RPBE + harmonic transition-state theory on rescaled rev-vdW-DF2 geometries and vibrations run on subsurface H migration toward the (100) surface of W, H coverage 1.2 atoms/nm², from the most stable site at 2.15–4.3 Å depth to the most stable subsurface site up to 2.15 Å deep, tunneling neglected (remark: the same calculation in rev-vdW-DF2 missed its lab check) finished: log10 of the rate constant in s⁻¹ (200 °C) = 10.0, log10 of the rate constant in s⁻¹ (300 °C) = 10.6, log10 of the rate constant in s⁻¹ (400 °C) = 11.0